Calculated properties

Al2CuAsSe2 [I-4m2]
functional: r2SCAN meta-GGA
C11: 132 GPa
C12: 32.7 GPa
C13: 57.0 GPa
C33: 101 GPa
C44: 44.4 GPa
C66: 22.1 GPa